Computed values

| Crystal | Method | Remark | n-type SBH [eV] | p-type SBH [eV] |
|---|---|---|---|---|
| Fm-3m Cu(110)/I-42d ZnSnSb2(110) Schottky contact | r2SCAN+rVV10 with HSE06 band edges | this method failed a lab check: a barrier's change between two metals on one substrate | 0.221 | 0.141 |
| Pm-3n V3Si(110) on I-4 BAsO4(100) | r2SCAN+rVV10 with HSE06 band edges | this method failed a lab check: a barrier's change between two metals on one substrate | 1.86 | 4.88 |
| Si(111) contacted by YSi | r2SCAN with HSE06 band edges | - | 0.441 | 0.678 |
| Er on InAlP2(001) | r2SCAN with HSE06 band edges | this method failed a lab check: a barrier's change between two contacts on one III–V crystal; this method failed a lab check: a barrier's change between two nitrides or other such compounds on Si or Ge; 4f levels left out | 0.661 | 1.57 |
| P63/mmc Ti(0001) on Pnma YScO3(100) | r2SCAN+rVV10 with HSE06 band edges | this method failed a lab check: a barrier's change between two metals on one substrate | 1.54 | 4.76 |
| NiSi2(111)/1L SnS2 | r2SCAN+rVV10 with HSE06 band edges | this method failed a lab check: a barrier's change between two contacts, against spectra | 0.201 | 2.26 |
| VSe2/1L α-In2Se3 (octahedral In down) | r2SCAN+rVV10 with HSE06 band edges | this method failed a lab check: a barrier's change between two contacts, against spectra | 0.00936 | 1.53 |
| Fm-3m Al(110)/Pnma BaH2(100) Schottky contact | r2SCAN+rVV10 with HSE06 band edges | this method failed a lab check: a barrier's change between two metals on one substrate | 1.02 | 2.86 |
| I4/mmm VNi3(001)/F-43m AlAs(100) Schottky contact | r2SCAN+rVV10 with HSE06 band edges | this method failed a lab check: a barrier's change between two metals on one substrate | 1.31 | 0.666 |
| Fm-3m Al(100) on Im-3 IrP3(100) | r2SCAN+rVV10 with HSE06 band edges | this method failed a lab check: a barrier's change between two metals on one substrate | 1.28 | -0.580 |
| Fm-3m VN(100)/I4/mmm Ba3In2O6(001) Schottky contact | r2SCAN+rVV10 with HSE06 band edges | this method failed a lab check: a barrier's change between two metals on one substrate | -0.558 | 2.67 |
| Fm-3m Pd(110) on P63/mmc InGaO3(11-20), fit 2 | r2SCAN+rVV10 with HSE06 band edges | this method failed a lab check: a barrier's change between two metals on one substrate | 0.556 | 2.74 |